MnP-type PdSn(100), 12.3 Å film / rev-vdW-DF2 (remark: doubtful) / mean density of states in a window of roughly ±0.2 eV centred on E_F 0.405 states/eV per atom
tetragonal C₄Hf₂NbTa(110) in P4/mmm, 4.6 Å film / RPBE (remark: doubtful) / mean density of states in a window of roughly ±0.2 eV centred on E_F 0.344 states/eV per atom
rhombohedral iron(III) oxide(0001) in R-3c, 8.9 Å film / DFT-PBE (remark: doubtful) / mean density of states in a window of roughly ±0.2 eV centred on E_F 0.888 states/eV per atom / spin polarization near E_F -70.37 %
orthorhombic MoSi₄Ti(110) in F222, 6.1 Å film / DFT-PBEsol / mean density of states in a window of roughly ±0.2 eV centred on E_F 0.613 states/eV per atom
TaVC2 in R-3m, (11-20) surface, 4.6 Å film / BLYP / mean density of states in a window of roughly ±0.2 eV centred on E_F 0.618 states/eV per atom
hexagonal molybdenum phosphide(10-10) in P6₃/mmc, 8.3 Å film / PW91 / mean density of states in a window of roughly ±0.2 eV centred on E_F 0.667 states/eV per atom
fluorite-type ScH2 in Fm-3m, (110) surface, 8.4 Å film / DFT-PBEsol / mean density of states in a window of roughly ±0.2 eV centred on E_F 0.279 states/eV per atom
epsilon-Ag₃Sn(100), 7.2 Å film / DFT-PBEsol / mean density of states in a window of roughly ±0.2 eV centred on E_F 0.293 states/eV per atom